DFT results

PBEsol predicts that orthorhombic Ga$_3$AsSb$_2$ (#36) has a volume of 26 A^3/atom.

PBEsol gives trigonal Pb$_2$SnSe$_3$ (#164) a volume of 28 A^3/atom.

PBE gives neutral interstitial N (N$_{\mathrm{i}}$) in monoclinic Y$_2$Sc$_3$InN$_6$ (#8) (simulation box of 24 atoms) a calculated energy separation between the highest filled and lowest empty states of 0.000 eV.

r²SCAN gives rutile hafnium oxide (001) (#136) (film 8.0 angstroms in thickness) an E$_{surf}$ of 2.3 J/m^2.

PET-MAD-S 1.6+D3(BJ) (machine-learned potential) gives monoclinic Cd$_3$HgSe$_2$S$_2$ (#6) a compression modulus of 56 GPa.

LDA gives a sheet of Hf3S2Se2Te2 (C2/m) (1 layer) (remark: doubtful: the average over energy may be far from the value at the Fermi level itself, and can even change the other way) an average DOS within approximately ±0.2 eV of the Fermi level of 0.115 states/eV per atom.

PW91 gives orthorhombic RuMo$_2$IrSi$_8$ (#65) an average DOS within approximately ±0.4 eV of the Fermi level of 0.410 states/eV per atom.

MACE-MPA-0 (machine-learned potential) gives the (110) surface of L10 NiFe (P4/mmm) (14.0 Å film) an E$_{surf}$ of 2.6 J/m^2.